First-principles data

| Compound | Case | Functional | Remark | Result |
|---|---|---|---|---|
| the aqueous reaction HF + H4O6Si2 (SMILES O[Si]1(O)O[Si](O)(O)O1) → Si(OH)3(OSiF(OH)2) | undissociated molecules at 1 mol/L in pure water, no explicit solvent | LC-ωPBE-D3(BJ)/SMD//B3LYP-D4 | checked against only a few measurements; the continuum hydrates HF too weakly | Gibbs energy of reaction at 25 °C -107.9 kJ/mol |
| aq. reaction producing BH₂(NH₂) + SiF(OH)₃ from Si(OH)₃(NHBH₂) + HF | undissociated solutes at 1 mol L⁻¹ in pure water, no explicit solvent molecules | LC-ωPBE-D3(BJ)/SMD//B3LYP-D4 | ωB97M-V favors borates' fluorination far too much, to judge by measurements; the continuum hydrates HF too weakly | Gibbs energy of reaction at 25 °C -88.7 kJ/mol |
| the aqueous reaction H2O + B(OH)2(NHSiH3) → SiH3(NH2) + B(OH)3 | undissociated molecules at 1 mol/L in pure water, no explicit solvent | r²SCAN-D4/SMD//B3LYP-D4 | checked against only a few measurements | Gibbs energy of reaction at 25 °C -28.5 kJ/mol |
| the aqueous reaction H2O2 + Si(OH)3(GeH3) → H2O + Si(OH)3(OGeH3) | undissociated molecules at 1 mol/L in pure water, no explicit solvent | ωB97M-V/SMD//B3LYP-D4 | checked against only a few measurements | Gibbs energy of reaction at 25 °C -469.8 kJ/mol; electronic energy of reaction -487.4 kJ/mol |
| solution-phase reaction Si(NH₂)(OSiH₃)₂(NHSiH₃) + H₃PO₄ → SiH₃(NH₂) + Si(NH₂)(OSiH₃)₂(OP(O)(OH)₂) with water as the solvent | undissociated solutes at 1 mol L⁻¹ in pure water, no explicit solvent molecules | PBE0-D3(BJ)/SMD//B3LYP-D4 | checked against only a few measurements | Gibbs energy of reaction at 25 °C -40.6 kJ/mol |
| aq. reaction producing CH₃COOH + Si(GeH₃)₃(OSiH₂OH) from CH₃C(O)OOH + Si(GeH₃)₃(SiH₂OH) | undissociated solutes at 1 mol L⁻¹ in pure water, no explicit solvent molecules | ωB97M-V/SMD//B3LYP-D4 | checked against only a few measurements | Gibbs energy of reaction at 25 °C -507.0 kJ/mol; electronic energy of reaction -514.1 kJ/mol |
| aq. reaction producing CH₃COOH + GeF₃(OH) from CH₃C(O)OOH + GeHF₃ | undissociated solutes at 1 mol L⁻¹ in pure water, no explicit solvent molecules | r²SCAN-D4/SMD//B3LYP-D4 | checked against only a few measurements | Gibbs energy of reaction at 25 °C -344.0 kJ/mol |
| reaction H₂O₂ + Sc(OH)₂(OSc(OH)₂(H₂O))(H₂O) → Sc(OH)₂(OOH)(H₂O) + Sc(OH)₃(H₂O) in water | undissociated solutes at 1 mol L⁻¹ in pure water, no explicit solvent molecules | PBE0-D3(BJ)/SMD//B3LYP-D4 | checked against only a few measurements | Gibbs energy of reaction at 25 °C 29.9 kJ/mol |
| the aqueous reaction HCl + [Al(OH)3(NH2)]⁻ → NH3 + [AlCl(OH)3]⁻ | undissociated molecules at 1 mol/L in pure water, no explicit solvent | ωB97M-V/SMD//B3LYP-D4 | checked against only a few measurements | Gibbs energy of reaction at 25 °C -126.3 kJ/mol; electronic energy of reaction -134.1 kJ/mol |
| the aqueous reaction Si(OH)2(OSiH3)(C(CH3)3) + H2O → Si(OH)3(C(CH3)3) + SiH3(OH) | undissociated molecules at 1 mol/L in pure water, no explicit solvent | ωB97M-V/C-PCM//B3LYP-D4 | checked against only a few measurements | Gibbs energy of reaction at 25 °C 6.8 kJ/mol |
| the aqueous reaction Si(NH2)3(NHBH2) + HF → BH2(NH2) + SiF(NH2)3 | undissociated molecules at 1 mol/L in pure water, no explicit solvent | DLPNO-CCSD(T)/CBS//B3LYP-D4 plus ωB97M-V/SMD solvation | ωB97M-V favors borates' fluorination far too much, to judge by measurements; the continuum hydrates HF too weakly | Gibbs energy of reaction at 25 °C -100.2 kJ/mol |
| aq. reaction producing NH₃ + SiF₃(OH) from SiF₃(NH₂) + H₂O | undissociated solutes at 1 mol L⁻¹ in pure water, no explicit solvent molecules | ωB97M-V/SMD//B3LYP-D4 | checked against only a few measurements | Gibbs energy of reaction at 25 °C -31.1 kJ/mol; electronic energy of reaction -23.5 kJ/mol |